Computed values

monoclinic HfO2, rhodium interstitial defect, total magnetic moment 1 μB for q = +2 and 0 μB for q = +1 | r2SCAN + one-dimensional multiphonon theory with HSE06 coupling (remark: the host also self-traps holes; depends on where the coupling is taken; such values missed their lab check badly, and real capture can be far faster) | σp (direct multiphonon, 300 K, q = +1): 5.8e-19 cm²
diamond cubic Si, substitutional platinum, total magnetic moment 0 μB for q = +2 and 1 μB for q = +1 | DD-r2SCAN + one-dimensional multiphonon theory with HSE06 coupling (remark: such values missed their lab check badly, and real capture can be far faster) | σp (direct multiphonon, 300 K, q = +1): 2.8e-16 cm²
β-Si3N4, silicon on the nitrogen site, at the N site with 3 Si neighbors (average distance 1.73 Å), spin moment 1 μB in the +2 charge state and 0 μB in the +1 charge state | HISS + one-dimensional multiphonon theory with HSE06 coupling (remark: such values missed their lab check badly, and real capture can be far faster) | σp (direct multiphonon, 300 K, q = +1): 8.1e-22 cm²
4H-SiC (P63mc), Ca on Si's site, on the quasi-cubic site of Si, net spin 1 μB at charge -1 and 0 μB at charge -2 | HSE06 + one-dimensional multiphonon theory (remark: other routes probably dominate; such values missed their lab check badly, and real capture can be far faster) | σn(T = 300 K) for direct multiphonon capture of an electron at a defect of charge -1: 2.6e-22 cm² | σn(T = 150 K) for direct multiphonon capture of an electron at a defect of charge -1: 2.7e-23 cm² | σn(T = 450 K) for direct multiphonon capture of an electron at a defect of charge -1: 1.6e-21 cm² | Cn (300 K, direct multiphonon capture, defect charge q = -1 before capture): 5.1e-15 cm³/s | activation energy of the electron capture cross-section near 300 K, charge state -1: 0.10 eV